First-principles data

KCuO2 (Cmcm) by r2SCAN + SOC (remark: The undoped crystal's own electrons and holes change the coefficient by 10 μV/K or more up to 10¹⁸ per cm³ at 900 K, and the second set's often at heavier doping and lower temperature too. Those values hang on the gap, and on giving electrons and holes the same relaxation time. r2SCAN usually makes a gap too narrow. HSE06 gives these bands a gap of 2.97 eV) -> intrinsic carrier concentration at 600 K 4.6e+15 per cm³, intrinsic carrier concentration at 900 K 5.3e+17 per cm³
chalcopyrite ZnSnP₂ (I4̄2d, #122) by HSE06 + SOC -> intrinsic carrier concentration at 900 K 1.2e+15 per cm³
ZrSe2 (R-3m) by r2SCAN + SOC (remark: The undoped crystal's own electrons and holes change the coefficient by 10 μV/K or more up to 10¹⁹ per cm³ at 600 K and up to 10¹⁹ at 900 K, and the second set's often at heavier doping and lower temperature too. Those values, of which some even have their sign reversed, hang on the gap, and on giving electrons and holes the same relaxation time. r2SCAN usually makes a gap too narrow. HSE06 gives these bands a gap of 0.71 eV) -> intrinsic carrier concentration at 300 K 6.1e+15 per cm³, intrinsic carrier concentration at 600 K 1.2e+18 per cm³, intrinsic carrier concentration at 900 K 1e+19 per cm³
Cd₄SeS₃ (Pmn2₁, #31) by r2SCAN + SOC -> intrinsic carrier concentration at 900 K 3.4e+15 per cm³
Cd₂TeS (R3m, #160) by HSE06 + SOC -> intrinsic carrier concentration at 300 K 3.7e+13 per cm³, intrinsic carrier concentration at 600 K 3.7e+16 per cm³, intrinsic carrier concentration at 900 K 5e+17 per cm³
CuNbO₃ (P2₁/c, #14) by HSE06 + SOC -> intrinsic carrier concentration at 900 K 7.6e+15 per cm³
BaAgAs (P6₃/mmc, #194) by r2SCAN + SOC (remark: The undoped crystal's own electrons and holes change the coefficient by 10 μV/K or more up to 10¹⁸ per cm³ at 600 K and up to 10¹⁹ at 900 K, and the second set's often at heavier doping and lower temperature too. Those values hang on the gap, and on giving electrons and holes the same relaxation time. r2SCAN usually makes a gap too narrow. HSE06 gives these bands a gap of 0.65 eV) -> intrinsic carrier concentration at 300 K 1.5e+15 per cm³, intrinsic carrier concentration at 600 K 4.3e+17 per cm³, intrinsic carrier concentration at 900 K 4.4e+18 per cm³
Ca₄BiSbO (I4mm, #107) by r2SCAN + SOC (remark: The undoped crystal's own electrons and holes change the coefficient by 10 μV/K or more up to 10¹⁸ per cm³ at 900 K, and the second set's often at heavier doping and lower temperature too. Those values hang on the gap, and on giving electrons and holes the same relaxation time. r2SCAN usually makes a gap too narrow. HSE06 gives these bands a gap of 1.09 eV) -> intrinsic carrier concentration at 600 K 4.7e+15 per cm³, intrinsic carrier concentration at 900 K 1.6e+17 per cm³
NiP₂Se₆ (C2, #5) by r2SCAN + SOC (remark: The undoped crystal's own electrons and holes change the coefficient by 10 μV/K or more up to 10¹⁸ per cm³ at 300 K, up to 10²⁰ at 600 K and up to 10²¹ at 900 K, and the second set's often at heavier doping and lower temperature too. Those values, of which some even have their sign reversed, hang on the gap, and on giving electrons and holes the same relaxation time. r2SCAN usually makes a gap too narrow. HSE06 gives these bands a gap of 0.56 eV) -> intrinsic carrier concentration at 300 K 8.3e+17 per cm³, intrinsic carrier concentration at 600 K 2.7e+19 per cm³, intrinsic carrier concentration at 900 K 1.3e+20 per cm³
TeSe₃O (P1, #1) by r2SCAN + SOC (remark: The undoped crystal's own electrons and holes change the coefficient by 10 μV/K or more up to 10¹⁸ per cm³ at 900 K, and the second set's often at heavier doping and lower temperature too. Those values hang on the gap, and on giving electrons and holes the same relaxation time. r2SCAN usually makes a gap too narrow. HSE06 gives these bands a gap of 1.97 eV) -> intrinsic carrier concentration at 900 K 6.2e+16 per cm³
Sr₂Bi₂O₂Te₃ (C2/m, #12) by r2SCAN + SOC (remark: The undoped crystal's own electrons and holes change the coefficient by 10 μV/K or more up to 10¹⁹ per cm³ at 900 K, and the second set's often at heavier doping and lower temperature too. Those values hang on the gap, and on giving electrons and holes the same relaxation time. r2SCAN usually makes a gap too narrow. HSE06 gives these bands a gap of 0.84 eV) -> intrinsic carrier concentration at 600 K 8e+16 per cm³, intrinsic carrier concentration at 900 K 1.9e+18 per cm³
Cu3POSe3 (Cm) by r2SCAN + SOC (remark: The undoped crystal's own electrons and holes change the coefficient by 10 μV/K or more up to 10¹⁸ per cm³ at 600 K and up to 10¹⁹ at 900 K, and the second set's often at heavier doping and lower temperature too. Those values, of which some even have their sign reversed, hang on the gap, and on giving electrons and holes the same relaxation time. r2SCAN usually makes a gap too narrow. HSE06 gives these bands a gap of 1.28 eV) -> intrinsic carrier concentration at 300 K 5.2e+14 per cm³, intrinsic carrier concentration at 600 K 2.1e+17 per cm³, intrinsic carrier concentration at 900 K 2.5e+18 per cm³